Simulation summary

ordered Hf1.5Zr0.5O [Imma]; r2SCAN (remark: doubtful: the cell and its end members may not have kept one structure); mixing enthalpy with respect to P42/mnm Zr2O and P42/mnm Hf2O: 1.375 meV atom⁻¹